[vdW-DF-cx] Cu-Al compound CuAl7 (C2/m), neutral Cu-on-Al antisite (Cu_Al) (site 3 of 4), cell size N_atoms = 32: density of states within about 0.4 eV of the Fermi level = 0.367 states/eV per atom
[r2SCAN] Ti2TaNbC4 (R3m), neutral Ti-on-Nb antisite, 32-atom cell: density of states within about 0.4 eV of the Fermi level = 0.271 states/eV per atom
[PBE] TaNbN2 (P3m1), Mo substituting for Ta (site 3 of 3), 16.7% Mo: density of states within about 0.4 eV of the Fermi level = 0.251 states/eV per atom
[PBEsol] Si5C (P-6m2), substitutional Ga on the Si site (Ga_Si) (site 3 of 5), substitution level 1/30: density of states within about 0.4 eV of the Fermi level = 0.164 states/eV per atom
[r2SCAN] TiWSi4 (titanium tungsten silicide) (F222), neutral W vacancy (V_W), cell size N_atoms = 36: density of states within about 0.4 eV of the Fermi level = 0.314 states/eV per atom
[rev-vdW-DF2] TaWS2Se2 (P3m1), substitutional As on the Se site (As_Se) (next to 3 Ta), doped with 25% arsenic: density of states within about 0.4 eV of the Fermi level = 0.396 states/eV per atom
[PBE] LaMo6S8 (R-3), Se substituting for S (4-fold site), 1 in 16 (remark: doubtful): density of states within about 0.4 eV of the Fermi level = 0.302 states/eV per atom
[WC] ordered W0.5Mo0.5N (P3m1), neutral Mo vacancy (V_Mo), cell size N_atoms = 36: density of states within about 0.4 eV of the Fermi level = 0.545 states/eV per atom
[r²SCAN+SOC] ordered Hf0.4Zr0.6N (C2/m): density of states within about 0.4 eV of the Fermi level = 0.317 states/eV per atom
[PBE+D3(BJ)] Au (Fm-3m): density of states within about 0.4 eV of the Fermi level = 0.285 states/eV per atom
[revTPSS] TaAlB4 (tantalum aluminum boride) (Pmmm): density of states within about 0.4 eV of the Fermi level = 0.193 states/eV per atom
[LDA] ordered Si0.5Sn0.5 (P3m1): density of states within about 0.4 eV of the Fermi level = 0.125 states/eV per atom